Simulation summary

- amorphous In-Ga-Zn oxide (In:Ga:Zn = 3:1:2), In atom (bonded to 6 O; 3.99 Å from the defect) at interstitial H (charge -1; as H on metal; nearest metals Zn at 1.6 Å, Zn at 1.8 Å, Zn at 3.0 Å, Zn at 3.6 Å and Ga at 3.7 Å): LAK on r2SCAN geometries (remark: such values missed their lab check, which had only other elements; a learned potential made the glass; usually not the lowest form at this charge; includes a lasting rearrangement of the glass) QCC C_Q for In-115 -313 MHz
- clean RuAl(110) slab, surface Ru atom (bonded to 6 Al and 4 Ru, and to 2 C of the adsorbate; 0.2 Å above the adsorbate-free surface's top heavy atom) beside intact adsorbed CoCp2, coverage 1.00 per nm²: r2SCAN ΔSCF on r2SCAN+rVV10 geometries (remark: its lab check passed, but had no case like this; partly dissociated, with a bond stretched by over 18%; may be in another magnetic state; at best metastable, as a reacted form is lower) Ru 3d5/2 core-level shift with respect to the substrate line 0.34 eV, initial-state Ru 3d5/2 chemical shift referenced to the substrate signal 0.33 eV, final-state relaxation term in BE(Ru 3d5/2) − BE(substrate Ru 3d5/2) 0.01 eV